We ran r²SCAN on YPdSi2 in R-3m and found that its basal-plane resistivity scaling figure of merit (ρ<sub>0λ</sub>) is 14.72 10⁻¹⁶ Ω m² and its ρλ along the c-axis is 16.82 10⁻¹⁶ Ω m².
When Ba2SrIn in P4/mmm is calculated with r²SCAN, the basal-plane resistivity scaling figure of merit (ρ<sub>0λ</sub>) is 27.08 10⁻¹⁶ Ω m² and the ρλ along the c-axis is 52.67 10⁻¹⁶ Ω m².
We ran GGA-PBEsol on ZrNiGe in P4/nmm and found that its basal-plane resistivity scaling figure of merit (ρ<sub>0λ</sub>) is 14.71 10⁻¹⁶ Ω m², its ρλ along the c-axis is 38.75 10⁻¹⁶ Ω m², its isotropic Poisson ratio (VRH) is 0.275, its polycrystalline longitudinal elastic wave velocity v<sub>l</sub> is 5.840 km s⁻¹, its isotropic aggregate V<sub>S</sub> is 3.252 km s⁻¹ and its Debye temperature Θ<sub>D</sub> from the average sound velocity is 432.9 K.
When TaNbGe in I4mm (on the lattice of TaNbSn) is calculated with r²SCAN, the basal-plane resistivity scaling figure of merit (ρ<sub>0λ</sub>) is 18.28 10⁻¹⁶ Ω m² and the ρλ along the c-axis is 13.91 10⁻¹⁶ Ω m².
We ran r²SCAN on Ti<sub>2</sub>AgCu in P4mm and found that its basal-plane resistivity scaling figure of merit (ρ<sub>0λ</sub>) is 11.10 10⁻¹⁶ Ω m² and its ρλ along the c-axis is 19.73 10⁻¹⁶ Ω m².
We ran GGA-PBEsol on PdIn in R-3m and found that its basal-plane resistivity scaling figure of merit (ρ<sub>0λ</sub>) is 12.54 10⁻¹⁶ Ω m², its ρλ along the c-axis is 7.692 10⁻¹⁶ Ω m² and its relative energy vs. the P213 polymorph is 143.2 meV atom⁻¹.
When TaZn<sub>2</sub>Si in P4/mmm is calculated with vdW-DF2 (remark: doubtful: it relaxed to a cell whose proportions differ from the given one's by over 8%), the basal-plane resistivity scaling figure of merit (ρ<sub>0λ</sub>) is 10.11 10⁻¹⁶ Ω m² and the ρλ along the c-axis is 12.03 10⁻¹⁶ Ω m².
We ran GGA-PBEsol on Hf2MoC3 in P-3m1 and found that its basal-plane resistivity scaling figure of merit (ρ<sub>0λ</sub>) is 23.29 10⁻¹⁶ Ω m², its ρλ along the c-axis is 23.87 10⁻¹⁶ Ω m², its isotropic Poisson ratio (VRH) is 0.210, its polycrystalline longitudinal elastic wave velocity v<sub>l</sub> is 6.869 km s⁻¹, its isotropic aggregate V<sub>S</sub> is 4.161 km s⁻¹ and its Debye temperature Θ<sub>D</sub> from the average sound velocity is 607.7 K.
When LaScS<sub>2</sub> in R-3m (on the lattice of LaYS2) is calculated with GGA-PBEsol, the basal-plane resistivity scaling figure of merit (ρ<sub>0λ</sub>) is 13.89 10⁻¹⁶ Ω m² and the ρλ along the c-axis is 10.79 10⁻¹⁶ Ω m².
When B2 RuAl in Pm-3m (-4.5% uniaxial strain along [111]) is calculated with r2SCAN-L, the basal-plane resistivity scaling figure of merit (ρ<sub>0λ</sub>) is 5.604 10⁻¹⁶ Ω m², the ρλ along the c-axis is 5.596 10⁻¹⁶ Ω m², the ΔE vs. the undeformed cell is 32.41 meV atom⁻¹ and the uniaxial stress (+ tensile, − compressive) is -18.18 GPa.
We ran GGA-PBEsol on CaPdN in P4/mmm and found that its basal-plane resistivity scaling figure of merit (ρ<sub>0λ</sub>) is 66.05 10⁻¹⁶ Ω m² and its ρλ along the c-axis is 4.294 10⁻¹⁶ Ω m².
We ran GGA-PBEsol on Y<sub>2</sub>HfP<sub>3</sub> in I4/mmm and found that its basal-plane resistivity scaling figure of merit (ρ<sub>0λ</sub>) is 19.62 10⁻¹⁶ Ω m², its ρλ along the c-axis is 19.49 10⁻¹⁶ Ω m², its isotropic Poisson ratio (VRH) is 0.226, its polycrystalline longitudinal elastic wave velocity v<sub>l</sub> is 5.824 km s⁻¹, its isotropic aggregate V<sub>S</sub> is 3.466 km s⁻¹ and its Debye temperature Θ<sub>D</sub> from the average sound velocity is 419.4 K.
We ran GGA-PBEsol on W<sub>4</sub>Pt in R-3m and found that its basal-plane resistivity scaling figure of merit (ρ<sub>0λ</sub>) is 11.47 10⁻¹⁶ Ω m², its ρλ along the c-axis is 7.005 10⁻¹⁶ Ω m², its isotropic Poisson ratio (VRH) is 0.347, its polycrystalline longitudinal elastic wave velocity v<sub>l</sub> is 4.756 km s⁻¹, its isotropic aggregate V<sub>S</sub> is 2.302 km s⁻¹ and its Debye temperature Θ<sub>D</sub> from the average sound velocity is 307.8 K.
When Y<sub>2</sub>NiPtC in P4/mmm is calculated with GGA-PBEsol, the basal-plane resistivity scaling figure of merit (ρ<sub>0λ</sub>) is 19.52 10⁻¹⁶ Ω m², the ρλ along the c-axis is 9.206 10⁻¹⁶ Ω m², the isotropic Poisson ratio (VRH) is 0.302, the polycrystalline longitudinal elastic wave velocity v<sub>l</sub> is 4.971 km s⁻¹, the isotropic aggregate V<sub>S</sub> is 2.645 km s⁻¹ and the Debye temperature Θ<sub>D</sub> from the average sound velocity is 340.7 K.
When Ba<sub>2</sub>ZnGa in P4/mmm is calculated with r²SCAN, the basal-plane resistivity scaling figure of merit (ρ<sub>0λ</sub>) is 26.07 10⁻¹⁶ Ω m² and the ρλ along the c-axis is 13.53 10⁻¹⁶ Ω m².
We ran GGA-PBEsol on Ca<sub>2</sub>AuMg in P4/mmm (on the lattice of Ca2AuAg) and found that its basal-plane resistivity scaling figure of merit (ρ<sub>0λ</sub>) is 11.77 10⁻¹⁶ Ω m² and its ρλ along the c-axis is 10.17 10⁻¹⁶ Ω m².
We ran SCAN+rVV10 on face-centered cubic Ag (+3% biaxial strain in the (111) plane) and found that its basal-plane resistivity scaling figure of merit (ρ<sub>0λ</sub>) is 8.899 10⁻¹⁶ Ω m² and its ρλ along the c-axis is 8.419 10⁻¹⁶ Ω m².
We ran GGA-PBEsol on ZrTiLiIn in P4mm and found that its basal-plane resistivity scaling figure of merit (ρ<sub>0λ</sub>) is 38.93 10⁻¹⁶ Ω m², its ρλ along the c-axis is 36.37 10⁻¹⁶ Ω m², its isotropic Poisson ratio (VRH) is 0.306, its polycrystalline longitudinal elastic wave velocity v<sub>l</sub> is 4.790 km s⁻¹, its isotropic aggregate V<sub>S</sub> is 2.534 km s⁻¹ and its Debye temperature Θ<sub>D</sub> from the average sound velocity is 320.0 K.
We ran r²SCAN on MgAgZn<sub>2</sub> in I4/mmm and found that its basal-plane resistivity scaling figure of merit (ρ<sub>0λ</sub>) is 10.15 10⁻¹⁶ Ω m² and its ρλ along the c-axis is 14.35 10⁻¹⁶ Ω m².
We ran r²SCAN on V<sub>2</sub>AgGa in P4/mmm and found that its basal-plane resistivity scaling figure of merit (ρ<sub>0λ</sub>) is 7.355 10⁻¹⁶ Ω m² and its ρλ along the c-axis is 14.42 10⁻¹⁶ Ω m².
We ran r²SCAN on PtZnAg<sub>2</sub> in P-6m2 and found that its basal-plane resistivity scaling figure of merit (ρ<sub>0λ</sub>) is 7.666 10⁻¹⁶ Ω m² and its ρλ along the c-axis is 17.59 10⁻¹⁶ Ω m².
When HfTiWPd in P4mm (on the lattice of HfTiNbPd) is calculated with GGA-PBEsol, the basal-plane resistivity scaling figure of merit (ρ<sub>0λ</sub>) is 9.464 10⁻¹⁶ Ω m² and the ρλ along the c-axis is 18.19 10⁻¹⁶ Ω m².
We ran r²SCAN on BaSrAgGe in R3m and found that its basal-plane resistivity scaling figure of merit (ρ<sub>0λ</sub>) is 24.30 10⁻¹⁶ Ω m² and its ρλ along the c-axis is 189.7 10⁻¹⁶ Ω m².
When La<sub>3</sub>Zn<sub>2</sub> in I4/mmm is calculated with r²SCAN, the basal-plane resistivity scaling figure of merit (ρ<sub>0λ</sub>) is 15.87 10⁻¹⁶ Ω m², the ρλ along the c-axis is 60.36 10⁻¹⁶ Ω m², the isotropic Poisson ratio (VRH) is 0.241, the polycrystalline longitudinal elastic wave velocity v<sub>l</sub> is 3.142 km s⁻¹, the isotropic aggregate V<sub>S</sub> is 1.835 km s⁻¹ and the Debye temperature Θ<sub>D</sub> from the average sound velocity is 198.0 K.
When Ni<sub>3</sub>ZnAl<sub>2</sub> in P4/mmm is calculated with GGA-PBEsol, the basal-plane resistivity scaling figure of merit (ρ<sub>0λ</sub>) is 7.284 10⁻¹⁶ Ω m², the ρλ along the c-axis is 8.055 10⁻¹⁶ Ω m² and the isotropic Poisson ratio (VRH) is 0.334.
When PdPt<sub>3</sub> in I4/mmm (on the lattice of PdCu3) is calculated with r²SCAN, the basal-plane resistivity scaling figure of merit (ρ<sub>0λ</sub>) is 3.847 10⁻¹⁶ Ω m² and the ρλ along the c-axis is 4.316 10⁻¹⁶ Ω m².
When Hf<sub>2</sub>InN in R3m is calculated with r²SCAN, the basal-plane resistivity scaling figure of merit (ρ<sub>0λ</sub>) is 15.39 10⁻¹⁶ Ω m² and the ρλ along the c-axis is 22.21 10⁻¹⁶ Ω m².
We ran r²SCAN on Nb2MoAu in P4/mmm and found that its basal-plane resistivity scaling figure of merit (ρ<sub>0λ</sub>) is 9.472 10⁻¹⁶ Ω m².
We ran GGA-PBEsol on Ti<sub>2</sub>HfSb in P4/mmm (on the lattice of Ti2NbSb) and found that its basal-plane resistivity scaling figure of merit (ρ<sub>0λ</sub>) is 11.69 10⁻¹⁶ Ω m² and its ρλ along the c-axis is 11.89 10⁻¹⁶ Ω m².
We ran r²SCAN on MgY<sub>2</sub>Zn in P4/mmm and found that its basal-plane resistivity scaling figure of merit (ρ<sub>0λ</sub>) is 19.87 10⁻¹⁶ Ω m² and its ρλ along the c-axis is 12.35 10⁻¹⁶ Ω m².
We ran GGA-PBEsol on LaPtIrGe<sub>2</sub> in I-4m2 and found that its basal-plane resistivity scaling figure of merit (ρ<sub>0λ</sub>) is 17.91 10⁻¹⁶ Ω m², its ρλ along the c-axis is 14.29 10⁻¹⁶ Ω m², its isotropic Poisson ratio (VRH) is 0.286, its polycrystalline longitudinal elastic wave velocity v<sub>l</sub> is 4.391 km s⁻¹, its isotropic aggregate V<sub>S</sub> is 2.405 km s⁻¹ and its Debye temperature Θ<sub>D</sub> from the average sound velocity is 302.5 K.
We ran GGA-PBEsol on AgLa<sub>2</sub>Y in P4mm (on the lattice of MgLa2Y) and found that its basal-plane resistivity scaling figure of merit (ρ<sub>0λ</sub>) is 10.00 10⁻¹⁶ Ω m² and its ρλ along the c-axis is 15.62 10⁻¹⁶ Ω m².